Calculated properties

formula & space group & system & functional & work function [eV] \\
\hline
InAl8 & I4/mmm & (100) surface plane, 4.4 Å thick film & HSE06 & 4.3 \\
Ca2RuSi2 & C2/m & (010) surface plane, 6.4 Å thick film & PBEsol & 3.6 \\
MgScRhPd & F-43m & (110) surface plane, 4.5 Å thick film & HISS & 3.9 \\
LaRhAsF & P4/nmm & (101) surface plane, 10.9 Å thick film & HSE12s & 2.7 \\
Sc3Pt2 & P-3m1 & (10-10) surface plane, 3.9 Å thick film & r2SCAN & 3.4 \\
ScHfAg & Pnma & (001) surface, 18.1 Å film & r2SCAN & 3.8 \\
Hf2RuSi2 & C2/m & (010) surface, 8.0 Å film & optPBE-vdW & 4.5 \\
CoPtGe4 & R-3m & (11-20) surface plane, 6.1 Å thick film & BEEF-vdW & 4.8 \\
BaNiGa2 & R-3m & (11-20) surface plane, 8.3 Å thick film & r2SCAN & 3.0 \\
SrCuSn2 & Cmcm & (001) surface, 9.0 Å film & PBEsol & 4.0 \\
La2PdIn2 & C2/m & (010) surface plane, 6.0 Å thick film & r²SCAN+SOC & 3.1 \\
Zr6PdSe2 & P-62m & (10-10) surface plane, 12.9 Å thick film & HISS & 3.7 \\